First-principles data

formula	space group	system	theory	remark	result	experimental value
monoclinic cobalt zirconium tantalum nitride (Co₂Zr₂TaN₅)	C2/m, #12	-	r2SCAN	-	heat of formation -1.09 eV/atom	-
monoclinic zinc iron oxide (Zn₃FeO₄)	P2₁, #4	-	r2SCAN+U	-	ρ_calc 5.49 g/cc; energy above the lowest-energy combination of other phases 19 meV per atom	-
Y2Sc3Ni3	Pbcm	-	r2SCAN	the magnetic order is undecided	maximum local magnetic moment 0.13 μB; saturation magnetization 0.03 T; absolute DOS spin polarization at EF 1 %	-
orthorhombic strontium magnesium selenide (SrMg₂Se₄)	Immm, #71	-	r2SCAN+rVV10	-	heat of formation -1.43 eV/atom	-
monoclinic manganese carbide (Mn₇C)	P2/m, #10	-	r2SCAN	-	ρ_calc 6.10 g/cc; energy above the lowest-energy combination of other phases 48 meV per atom; energy of cohesion 3.78 eV/atom; total density of states (TDOS) at EF 0.62 per eV per atom	-
triclinic Gd₂Ge₂O₇	P1, #1	-	r2SCAN	-	shear modulus of elasticity 48 GPa; Young's modulus of elasticity 126 GPa	-
In2TeSe	P-6m2	-	HSE06, with r2SCAN's spin-orbit correction	-	calculated band gap Eg in the photovoltaic cell 0.61 eV	-
monoclinic ordered Mn₂Ga₀.₅Al₂.₅	C2/m, #12	-	r2SCAN	-	shear modulus of elasticity 68 GPa; Young's modulus of elasticity 165 GPa	-
monoclinic gallium boride (Ga₁₈B₁₁)	Pm, #6	-	the learned potential PET-MAD, at its own relaxed structure and not DFT's	-	equilibrium volume predicted by a machine-learned interatomic potential 14.66 Å³ per atom; formation energy ΔEf with structures relaxed and evaluated by a machine-learned interatomic potential 0.192 eV/atom; energy relative to competing phases from a machine-learning potential at its own optimized geometries 192 meV per atom	-
monoclinic silver aluminum phosphide (Ag₃AlP₂)	Pm, #6	-	PET-MAD, harmonic, on a structure that the potential relaxed and DFT didn't	-	MLIP-predicted lowest ω_opt(Γ) (< 0 if imaginary) -10 cm-1; highest Γ-point phonon frequency without LO-TO splitting (machine-learning potential) 474 cm-1; lowest phonon frequency at cell-doubling wavevectors from a machine-learning potential (negative if imaginary) -10 cm-1; highest phonon frequency from a machine-learned interatomic potential 474 cm-1	-
monoclinic mercury manganese oxide (Hg₂Mn₃O₈)	C2/m, #12	-	r2SCAN+U	-	calculated lowest direct bandgap 1.70 eV	-
monoclinic ordered K₀.₅Li₀.₅O	C2/m, #12	-	r2SCAN	-	heat of formation -1.37 eV/atom	-
orthorhombic intermetallic ScZn₂Ga	Cmcm, #63	-	r2SCAN	-	total magnetic moment per atom 0.00 μB per atom	-
tetragonal vanadium iron boride (V₂FeB₂)	P4/mbm, #127	-	r2SCAN	-	total magnetic moment per atom 0.00 μB per atom	-
hexagonal niobium carbide (NbC₈)	P6/mmm, #191	-	r2SCAN	-	heat of formation 0.33 eV/atom	-
triclinic NiMgGe₃As₄	P-1, #2	-	r2SCAN+rVV10	-	heat of formation -0.19 eV/atom	-
Cu3NiO4(O2)	C2/c	-	r2SCAN+U	-	heat of formation -0.74 eV/atom	-
KTa20Te10	I4/m	-	r2SCAN	-	volume 24.8 Å³ per atom	-
tetragonal RbNaN₂O₆	I-42d, #122	-	derived from DFT (r2SCAN)	-	Eg (r2SCAN starting point of G0W0) 3.95 eV	-
triclinic NiN₂O₂F₄	P-1, #2	-	r2SCAN+rVV10	-	ρ_calc 2.97 g/cc; energy above the lowest-energy combination of other phases 71 meV per atom; energy of cohesion 3.69 eV/atom	-
Cu7NiAl8S16	P-4m2	-	PBEsol	-	bulk elastic modulus 93 GPa	-
orthorhombic intermetallic Ir₄CuIn₄	Imm2, #44	-	r2SCAN	the magnetic order is undecided	maximum local magnetic moment 0.47 μB; saturation magnetization 0.00 T; absolute DOS spin polarization at EF 0.00 %; energy of the lowest non-ferromagnetic order relative to the ferromagnetic state -2 meV per magnetic atom	-
Cu3TaSe3S	R3m	-	r2SCAN	-	volume 22.2 Å³ per atom	-
SrZnGa2S5	P21	-	r2SCAN	-	total magnetic moment per atom 0.00 μB per atom	-
tetragonal intermetallic Ti₄MnGaAl₂	P4/mmm, #123	-	r2SCAN	-	bulk elastic modulus 110 GPa	-
tetragonal ordered Be₃As₀.₅P₁.₅	I4₁md, #109	-	r2SCAN	-	volume 13.6 Å³ per atom	-
Be4SnS4	Cm	-	r2SCAN+rVV10	-	volume 15.8 Å³ per atom	-
Re5B7	P-6m2	no spin	r2SCAN	-	heat of formation -0.39 eV/atom	-
tetragonal intermetallic VGa	P4/mmm, #123	double counting: fixed, bands: r2scan, kelvin: 600	r2SCAN+DMFT at 600 K with a fixed double counting, paramagnetic	-	paramagnetic DMFT band gap 0.0 eV; DMFT quasiparticle mass enhancement m*/mb 1.31; γ_DMFT per f.u. 4.3 mJ/(mol K²); largest long-lived local moment along one axis in paramagnetic DMFT 0.21 μB; maximum root-mean-square z component of the instantaneous local moment in DMFT 1.77 μB	VGa (phase not stated): band gap 0 eV (a metal, no gap)
monoclinic yttrium titanium oxide (YTiO₃)	Cc, #9	-	r2SCAN+U	-	calculated band-gap energy 0.92 eV	YTiO3 (phase not stated): band gap 1.0 eV (Mott insulating phase, approximate)
rhombohedral tin ruthenium selenide (Sn₂RuSe₆)	R-3, #148	-	r2SCAN+rVV10	-	total magnetic moment per atom 0.00 μB per atom	-
NiMoN2	P63/mmc	-	r2SCAN	-	ρ_calc 6.94 g/cc; energy above the lowest-energy combination of other phases 166 meV per atom; energy of cohesion 5.13 eV/atom; total density of states (TDOS) at EF 0.54 per eV per atom	-